Computed values

| Compound | System | Theory | Remark | Thermodynamic charge-state transition energy (+1/0) from the valence band top of ZnO [eV] |
|---|---|---|---|---|
| O vacancy with 2 N in place of 2 O beside it near the interface of amorphous Al2O3 on ZnO(11-20) | d_int = 0.5 Å (in a-Al2O3, from interface #1) | HSE06 | one site in one model; this method missed its lab check | 2.12 |